[r²SCAN] Mo3B (P6_322, hexagonal): cell volume per atom = 13.8 A^3/atom
[HSE06] Li4Si (P-3m1, trigonal): total magnetic moment per atom = 0.00 μ_B/atom
[r²SCAN+rVV10] IrLaSe3 (Pnma, orthorhombic): E_f = -1.34 eV atom⁻¹
[r²SCAN+U] BaNiTe2O6 (P-3, trigonal): ρ = 4.57 g/cc, energy relative to competing phases = 272 meV/atom
[r²SCANh] AgKC2O5 (P1, triclinic): calculated smallest valence-to-conduction band separation at the same k-point = 4.18 eV, ρ = 3.43 g/cc, energy relative to competing phases = 48 meV/atom
[r²SCAN+U] V2MnO5 (C2/c, monoclinic): cell volume per atom = 10.6 A^3/atom
[r²SCAN+rVV10] CuLi2P (P6_3/mmc, hexagonal): ρ = 3.40 g/cc, energy relative to competing phases = -47 meV/atom, atomisation energy per atom = 3.35 eV atom⁻¹, DOS at EF = 0.09 per eV per atom
[r²SCAN] Ni8FeMnSc2 (P-4m2, tetragonal): cell volume per atom = 12.5 A^3/atom